{"compound": "amorphous Ge17Te64Se19", "method": "r²SCAN+rVV10", "remark": "a learned potential made the glass; this method failed its lab check; its conductivities tend to be low", "κ_AF at 300 K [W m⁻¹ K⁻¹]": 0.123, "heat diffusivity at 300 K [mm²/s]": 0.107}
{"compound": "amorphous Y2O3", "system": "N on O's site, mean over sites, Fermi level at the valence band's top, against N2 molecules and O2 molecules", "method": "HSE06 hybrid DFT", "remark": "this method failed its lab check; a learned potential made the glass", "ΔE_f (charge state +1) [eV]": 3.23, "ΔE_f (charge state 0) [eV]": 5.59, "ΔE_f (charge state -1) [eV]": 7.72}
{"compound": "Si0.58Y0.28B0.14O0.751N0.693 glass", "method": "r²SCAN+rVV10", "remark": "a learned potential made the glass", "vibrational specific heat (harmonic, T = 100 K) [kJ/(kg K)]": 0.199, "vibrational specific heat (harmonic, T = 150 K) [kJ/(kg K)]": 0.320, "vibrational specific heat (harmonic, T = 200 K) [kJ/(kg K)]": 0.423, "vibrational specific heat (harmonic, T = 250 K) [kJ/(kg K)]": 0.510, "vibrational specific heat (harmonic, T = 300 K) [kJ/(kg K)]": 0.581, "vibrational specific heat (harmonic, T = 400 K) [kJ/(kg K)]": 0.686}
{"compound": "76HfO2-24TiO2 glass (mol%)", "method": "r²SCAN+rVV10", "remark": "a learned potential made the glass; this method failed its lab check; its conductivities tend to be low", "κ_AF at 300 K [W m⁻¹ K⁻¹]": 0.855, "heat diffusivity at 300 K [mm²/s]": 0.332}
{"compound": "amorphous Nb11Te89 oxide", "method": "r²SCAN+rVV10", "remark": "a learned potential made the glass", "Cahill minimum lattice thermal conductivity at 300 K [W m⁻¹ K⁻¹]": 0.57, "glass-limit thermal conductivity from Cahill's formula for T ≫ Θ_D [W m⁻¹ K⁻¹]": 0.60, "compressional wave velocity [km s⁻¹]": 3.17, "transverse sound speed c_T [km s⁻¹]": 1.79}
{"compound": "45Bi2O3–21.7La2O3–33.3HfO2 glass (mol%)", "method": "r²SCAN+rVV10", "remark": "a learned potential made the glass", "density (d) [g/cm3]": 7.895, "Young's modulus (Y) [GPa]": 59.433, "avg. CN of cations": 5.635, "average bond length [Å]": 2.293, "energy of formation from the elements [eV per atom]": -2.464}
{"compound": "amorphous SiO2", "system": "Sc on Si's site", "method": "HSE06 hybrid DFT", "remark": "this method missed its lab check; a learned potential made the glass; HSE06 spreads holes too much in silica", "spread (1σ) across sites of the vertical defect level above E_v for charge 0 to -1 [eV]": 0.40, "spread (1σ) across sites of the vertical defect level above E_v for charge -1 to 0 [eV]": 0.14}
{"compound": "Ge35As30Se35 glass", "method": "r²SCAN+rVV10", "remark": "a learned potential made the glass; this method failed its lab check; its conductivities tend to be low", "Allen-Feldman thermal conductivity at 100 K [W m⁻¹ K⁻¹]": 0.164, "Allen-Feldman thermal conductivity at 150 K [W m⁻¹ K⁻¹]": 0.176, "Allen-Feldman thermal conductivity at 200 K [W m⁻¹ K⁻¹]": 0.181, "Allen-Feldman thermal conductivity at 250 K [W m⁻¹ K⁻¹]": 0.184, "Allen-Feldman thermal conductivity at 400 K [W m⁻¹ K⁻¹]": 0.187, "Allen-Feldman thermal conductivity at 500 K [W m⁻¹ K⁻¹]": 0.188}